Calculated properties

Calculations on a random distribution of Mn on the Mo sublattice of cubic Mo (Im-3m) (12.0 for every 100 sites of the host lattice, starting from ferromagnetic order, stationary atoms, mean over transport directions, conductivities of both spins summed) with LDA + Kubo-Greenwood on PBEsol geometries (remark: spin mixing could raise it severalfold; functionals differ widely on it; from only two cells) yield an electrical resistivity in the T → 0 limit of 4.9 μΩ cm and a specific residual resistivity of the defects ρ_0/c of 0.41 μΩ cm per % of sites.
Calculations on a random distribution of Nb on the Ir sublattice of cubic Ir (Fm-3m) (concentration of 12.0 per 100 host sites, no thermal vibrations, isotropic average) with r²SCAN + Kubo-Greenwood on PBEsol geometries (remark: spin-orbit coupling, which is left out, would probably raise it) yield an electrical resistivity in the T → 0 limit of 35.0 μΩ cm and a specific residual resistivity of the defects ρ_0/c of 2.9 μΩ cm per % of sites.
Calculations on randomly placed In atoms on Si sites in TiSi2 (Fddd) (2.9 per 100 lattice sites, or 4% of the Si sites, atoms at rest, averaged over directions) with PBEsol + Kubo-Greenwood yield an electrical resistivity in the T → 0 limit of 18.0 μΩ cm and a specific residual resistivity of the defects ρ_0/c of 6.3 μΩ cm per % of sites.
Calculations on a random distribution of Pt on the Ru sublattice of hexagonal Ru (P63/mmc) (concentration of 12.0 per 100 host sites, no thermal vibrations, isotropic average) with LDA + Kubo-Greenwood on PBEsol geometries yield an electrical resistivity in the T → 0 limit of 15.4 μΩ cm and a specific residual resistivity of the defects ρ_0/c of 1.3 μΩ cm per % of sites.
Calculations on a random distribution of Sn on the W sublattice of cubic W (Im-3m) (concentration of 6.0 per 100 host sites, no thermal vibrations, isotropic average) with PBEsol + Kubo-Greenwood (remark: spin-orbit coupling, which is left out, would probably raise it) yield an electrical resistivity in the T → 0 limit of 73.0 μΩ cm and a specific residual resistivity of the defects ρ_0/c of 12 μΩ cm per % of sites.